First-principles data

LaTa₃O₉ (Pnma, #62) / DFT (r2SCAN) / O 2p electron count per atom (filled states): 4.9 / occupied O 2p band center relative to the valence band maximum: -2.55 eV
TiRhZnAl (F4̄3m, #216) / DFT (r2SCAN) / Ti 3d electron count per atom (filled states): 3.0 / mean energy of the filled titanium 3d states measured from the Fermi level: -1.98 eV / Rh 4d electron count per atom (filled states): 8.4 / mean energy of the filled rhodium 4d states measured from the Fermi level: -3.14 eV / Zn 3d electron count per atom (filled states): 9.9 / mean energy of the filled zinc 3d states measured from the Fermi level: -7.87 eV